r²SCAN+D3(BJ) run on BaNbO3 [P6_3/mmc, hexagonal] finished: calculated maximum gap around the Fermi energy = 1.456 eV, calculated energy gap between occupied and unoccupied states = 0.077 eV
PBE0 run on Ag3CuF8 [R-3m, rhombohedral], Cu_Ag (q = 0), calculated in a cell of 24 atoms (remark: doubtful: the result may have an error that comes from the set-up or the analysis) finished: calculated maximum gap around the Fermi energy = 2.180 eV
DD-r²SCANH run on calcium orthostannate [Pbam, orthorhombic], C_O (5-fold site), substituted fraction x = 1/32 finished: calculated maximum gap around the Fermi energy = 3.940 eV, calculated energy gap between occupied and unoccupied states = 3.940 eV, total spin magnetic moment of the cell = 2 μB, maximum atom-resolved spin moment = 1.252 μB; vs lab value: undoped Ca2SnO4 (Pbam): band gap 5.05 eV
DD-RSH-CAM run on Zn2Ti3O8 [C2/m, monoclinic], Cd_Zn, substituted fraction x = 1/4 finished: calculated maximum gap around the Fermi energy = 5.448 eV, calculated energy gap between occupied and unoccupied states = 5.448 eV
r2SCAN meta-GGA run on lanthanum stannate pyrochlore, Te_Sn, substituted fraction x = 1/8 finished: calculated maximum gap around the Fermi energy = 2.079 eV, calculated energy gap between occupied and unoccupied states = 2.079 eV; vs lab value: undoped La2Sn2O7 (pyrochlore, Fd-3m): band gap 4.5 eV
HSE06 hybrid DFT run on Cd2Sn2PSb3 [C2, monoclinic], Vac_Cd (q = 0), calculated in a cell of 32 atoms finished: calculated maximum gap around the Fermi energy = 0.270 eV, calculated energy gap between occupied and unoccupied states = 0.000 eV
HSE06 hybrid DFT run on Ge2Si [Cm, monoclinic], Sb_Ge (next to 2 Ge and 2 Si), substituted fraction x = 1/24 finished: calculated maximum gap around the Fermi energy = 0.637 eV, calculated energy gap between occupied and unoccupied states = 0.000 eV
r2SCAN meta-GGA run on In5Al2As7 [P1, triclinic] finished: calculated maximum gap around the Fermi energy = 0.691 eV, calculated energy gap between occupied and unoccupied states = 0.691 eV
HISS run on thortveitite-type scandium disilicate, H_O (site 3 of 3), substituted fraction x = 1/21 finished: calculated maximum gap around the Fermi energy = 5.835 eV, calculated energy gap between occupied and unoccupied states = 1.614 eV, total spin magnetic moment of the cell = 1 μB, maximum atom-resolved spin moment = 0.591 μB
HSE06 hybrid DFT run on Mo4S2Se3Te3 [P1, triclinic], Vac_Mo (q = 0) (next to 2 S, 1 Se and 3 Te), calculated in a cell of 24 atoms finished: calculated maximum gap around the Fermi energy = 0.269 eV, calculated energy gap between occupied and unoccupied states = 0.269 eV
r²SCAN0 run on anorpiment (As2S3) [P-1], Br substituting for S (site 5 of 6), 1 in 24 finished: calculated maximum gap around the Fermi energy = 2.433 eV, calculated energy gap between occupied and unoccupied states = 2.433 eV, total spin magnetic moment of the cell = 1 μB, maximum atom-resolved spin moment = 0.317 μB; vs lab value: undoped As2S3 (amorphous): optical gap 2.5 eV (10 K)
DFT-LDA run on Mg4Cd4S2AsTe5 [C2], far pair (remark: doubtful: the moment doesn't fit the electron count, so bands are partly filled on this k-mesh) finished: calculated maximum gap around the Fermi energy = 0.769 eV, calculated energy gap between occupied and unoccupied states = 0.000 eV
DFT (PBEsol) run on monoclinic cesium tetraiodocadmate [P2_1/m, monoclinic] finished: calculated maximum gap around the Fermi energy = 2.771 eV, calculated energy gap between occupied and unoccupied states = 2.771 eV
vdW-DF run on TlHCl2 [P2_1/m, monoclinic] (remark: doubtful: it relaxed to a cell whose proportions differ from the given one's by over 8%) finished: calculated maximum gap around the Fermi energy = 3.749 eV, calculated energy gap between occupied and unoccupied states = 3.749 eV
HSE06 hybrid DFT run on Zn4O3S [I-42m, tetragonal], Cl_S, substituted fraction x = 1/4 finished: calculated maximum gap around the Fermi energy = 1.972 eV, calculated energy gap between occupied and unoccupied states = 0.000 eV
DFT (PBEsol) run on HfPtSe2Te2, Vac_Hf (q = 0) in a sheet, calculated in a cell of 36 atoms finished: calculated maximum gap around the Fermi energy = 0.255 eV, calculated energy gap between occupied and unoccupied states = 0.000 eV